First-principles data

Task: estimate the HSE06 result for HgPb3SSe3 in Pm (at the lattice parameters of Cd3HgSSe3).
Answer: mean nearest-neighbour distance 2.703 angstrom and average distance from the Pb site to its 4 nearest neighbors 2.962 angstrom

Q: What does r2SCAN+rVV10 give for Ti4S2Te3Se3 in Pm (at the lattice parameters of W4S2Te3Se3)?
A: The mean nearest-neighbour distance is 2.502 angstrom and the average distance from the Ti site to its 6 nearest neighbors is 2.580 angstrom.

Task: estimate the r2SCAN result for MoTi4 in I4/m (+1.5% [100] uniaxial strain, lateral dimensions fixed).
Answer: mean nearest-neighbour distance 2.668 angstrom, smallest first-neighbour distance of molybdenum 2.655 angstrom and maximum first-shell bond length around molybdenum 2.687 angstrom

Q: What does PBEsol give for yttrium sulfide in P21/m (at the lattice parameters of Bi2S3)?
A: The mean nearest-neighbour distance is 2.688 angstrom and the average distance from the Y site to its 6 nearest neighbors is 2.785 angstrom.

Q: What does r2SCAN+rVV10 give for PtSSe in P3m1 (+3% biaxial strain parallel to (0001), zero out-of-plane strain)?
A: The mean nearest-neighbour distance is 2.478 angstrom, the smallest first-neighbour distance of platinum is 2.443 angstrom and the maximum first-shell bond length around platinum is 2.524 angstrom.

Task: estimate the PBEsol result for Co3Ga in I4/mmm (on the lattice of Rh3Ga).
Answer: mean nearest-neighbour distance 2.670 angstrom and average distance from the Co site to its 12 nearest neighbors 2.685 angstrom

Q: What does r2SCAN give for PbSn2S3 in P-3m1 (-2.25% uniaxial strain along [1-100], other dimensions held)?
A: The mean nearest-neighbour distance is 2.876 angstrom, the smallest first-neighbour distance of sulfur is 2.862 angstrom and the maximum first-shell bond length around sulfur is 2.969 angstrom.

Task: estimate the r2SCAN result for Pt3Ir3Cr2 in Fmmm (at the lattice parameters of Cr2Co3Ir3).
Answer: mean nearest-neighbour distance 2.601 angstrom and average distance from the Pt site to its 12 nearest neighbors 2.625 angstrom

Task: estimate the r2SCAN result for ZnLa2Sb4 in P-4m2 (at the lattice parameters of Y2ZnSb4).
Answer: mean nearest-neighbour distance 2.893 angstrom and average distance from the La site to its 10 nearest neighbors 3.266 angstrom

Q: What does r2SCAN+D3(BJ) give for Ti2SnPtS8 in P2/m (on the lattice of Ti2SnPtSe8)?
A: The mean nearest-neighbour distance is 2.471 angstrom and the average distance from the S site to its 3 nearest neighbors is 2.499 angstrom.

Task: estimate the PBEsol result for Zr2TaC in Cmmm (at the lattice parameters of TaTi2C).
Answer: mean nearest-neighbour distance 2.156 angstrom and average distance from the Zr site to its 2 nearest neighbors 2.137 angstrom

Q: What does r2SCAN give for Nb3Au in Pm-3n (+1.5% uniaxial strain along [001], other dimensions held)?
A: The mean nearest-neighbour distance is 2.687 angstrom, the smallest first-neighbour distance of gold is 2.918 angstrom and the maximum first-shell bond length around gold is 2.947 angstrom.

Q: What does r2SCAN give for YCoNi3Sn6 in Cm (-3% biaxial strain in the (001) plane, other dimensions held)?
A: The mean nearest-neighbour distance is 2.507 angstrom, the smallest first-neighbour distance of yttrium is 3.113 angstrom and the maximum first-shell bond length around yttrium is 3.624 angstrom.

Q: What does r2SCAN give for ordered Ba0.5Sr0.5Si2 in P6/mmm (at the lattice parameters of BaCaSi4)?
A: The mean nearest-neighbour distance is 2.678 angstrom and the average distance from the Sr site to its 12 nearest neighbors is 3.256 angstrom.

Task: estimate the HSE06 result for LaCaNaBr6 in P3 (at the lattice parameters of NaSrLaBr6).
Answer: mean nearest-neighbour distance 3.107 angstrom and average distance from the Ca site to its 9 nearest neighbors 3.192 angstrom

Task: estimate the PBEsol result for Ni7Ta in Fm-3m (+3% [110] uniaxial strain, lateral dimensions fixed).
Answer: mean nearest-neighbour distance 2.510 angstrom, smallest first-neighbour distance of nickel 2.510 angstrom and maximum first-shell bond length around nickel 2.585 angstrom